{"formula": "polar orthorhombic (Pca21) HfO2 with La on 12.5% of the cation sites and compensating vacancies on 3.12% of the O sites, with the dopants filling adjacent cation planes in turn, normal to the polar phase's b axis", "case": "stress-free, Hf28La4O62 cell, single domain, axis 1 the long one and 3 along the polarization as counted from fluorite", "xc": "r²SCAN+rVV10", "remark": "not checked against measurements", "piezoelectric coefficient e33 [C/m2]": -1.53, "piezoelectric coefficient e31 [C/m2]": -1.39, "piezoelectric coefficient e32 [C/m2]": -1.59, "piezoelectric coefficient e15 [C/m2]": -0.18, "piezoelectric coefficient e24 [C/m2]": 0.43}